{"formula": "tetragonal CrRuZn", "sg": "No. 107", "xc": "r2SCAN", "permittivity at 633 nm (ε1)": 14, "permittivity at 633 nm (ε2)": 34}
{"formula": "tetragonal MoRhTi₂", "sg": "No. 123", "xc": "r2SCAN", "permittivity at 633 nm (ε1)": -3.3, "permittivity at 633 nm (ε2)": 39}
{"formula": "monoclinic Ga₄La₃Rh₄", "sg": "No. 12", "xc": "r2SCAN", "permittivity at 633 nm (ε1)": -2.1, "permittivity at 633 nm (ε2)": 19}
{"formula": "orthorhombic Bi₂O₈WY", "sg": "No. 65", "xc": "r2SCAN", "permittivity at 633 nm (ε1)": 7.5, "permittivity at 633 nm (ε2)": 1.5}